Computed values

| compound | space group | case | method | remark | density of states N(E) averaged over approximately E_F ± 0.2 eV [states/eV per atom] |
|---|---|---|---|---|---|
| HfAgZn | - | (100) film, about 8 Å thick (on the ordered crystal's own axes), with Pd for the outermost Ag | r2SCAN meta-GGA | - | 0.671 |
| (11-20)-oriented hexagonal AuBaO2 surface | P63/mmc, #194 | 6.3-Å-thick slab | DFT (PBEsol) | doubtful: a missing or small moment may come from starting with too little spin, or none | 1.644 |